First-principles data

* (10$\bar{1}$0) C1 Mo2 Pt1 surface (space group P$\bar{3}$m1, #164), film 7.5 angstroms in thickness: DFT-r2SCAN work function 4.3 eV
* HfPd2Cu (space group P4/mmm), (110) surface, 4.7 Å film: r2SCAN+rVV10+SOC (remark: doubtful) work function 4.2 eV
* (001) Re1 Te2 surface (space group Pa$\bar{3}$, #205), film 9.8 angstroms in thickness: vdW-DF2 work function 4.6 eV
* (10$\bar{1}$0) In3 Ir2 Ti3 surface (space group P$\bar{6}$2m, #189), film 19.0 angstroms in thickness: DFT-HSE06 work function 4.2 eV
* (100) Bi1 Hf1 Mg1 surface (space group P4/nmm, #129), film 4.3 angstroms in thickness: HISS+SOC work function 3.7 eV
* (11$\bar{2}$0) Ba2 Ge1 Ni1 surface (space group R3m, #160), film 4.3 angstroms in thickness: WC work function 1.6 eV
* (100) Au2 Sn2 Sr1 surface (space group P4/nmm, #129), film 4.6 angstroms in thickness: DFT-r2SCAN work function 3.5 eV
* (100) Ni1 Si1 Ta1 surface (space group Pnma, #62), film 12.3 angstroms in thickness: MVS work function 5.0 eV
* (101) Ag1 Pd5 surface (space group P4/mmm, #123), film 10.7 angstroms in thickness: DFT-r2SCAN work function 4.8 eV
* (11$\bar{2}$0) Co2 Ge2 Ni1 Pd1 surface (space group P3m1, #156), film 4.0 angstroms in thickness: DFT-HSE06 (remark: doubtful) work function 4.5 eV
* (001) As1 Hf1 surface (space group Cmcm, #63), film 10.9 angstroms in thickness: DFT-r2SCAN work function 3.1 eV
* (100) Ni3 Pt4 W2 surface (space group C2/m, #12), film 8.1 angstroms in thickness: BLYP work function 4.0 eV
* (10$\bar{1}$1) Au4 Ga2 In1 surface (space group R$\bar{3}$m, #166), film 3.6 angstroms in thickness: HISS work function 4.5 eV
* (100) Ba1 Ca1 Pt1 surface (space group P4/nmm, #129), film 9.4 angstroms in thickness: DFT-PBEsol work function 2.5 eV
* (10$\bar{1}$1) alpha-B surface (space group R$\bar{3}$m, #166), film 8.0 angstroms in thickness: DFT-PBEsol work function 4.8 eV; vs experiment: B (phase not stated): work function = 4.5 eV (photoelectric)
* MgIn3Sn2, (010) film, about 14 Å thick (on the ordered crystal's own axes), with Ga for the outermost Sn: DFT-r2SCAN (remark: doubtful) work function 4.2 eV
* (110) Ba1 Si1 Sr1 surface (space group F$\bar{4}$3m, #216), film 8.2 angstroms in thickness: DFT-r2SCAN (remark: doubtful) work function 2.7 eV
* Ba6Mg2In (space group Fmmm), (110) surface, 11.2 Å film: DFT-r2SCAN work function 2.4 eV
* (010) Fe2 O7 P2 surface (space group C2/m, #12), film 8.0 angstroms in thickness: optB88-vdW work function 4.5 eV
* (11$\bar{2}$0) ordered Hf$_{0.5}$Zr$_{0.5}$N surface (space group P$\bar{6}$m2, #187), film 7.9 angstroms in thickness: DFT-r2SCAN work function 3.9 eV
* Al1 Ge1 Te3 (space group Cmc2$_1$, #36), 2D form, 1 layer thick: rev-vdW-DF2 work function 5.3 eV
* Hf2 Se6 Zr1, neutral Se vacancy (next to 2 Hf and 1 Zr) in a sheet, 27-site supercell: DFT (LDA) work function 5.1 eV
* Sr3Au2Ge2, (001) film, about 14 Å thick (on the ordered crystal's own axes), with Ba for the outermost Sr: OFR2 work function 2.4 eV
* (110) Ag1 Au1 Zr2 surface (space group P4/mmm, #123), film 4.3 angstroms in thickness: DFT-PBEsol work function 3.8 eV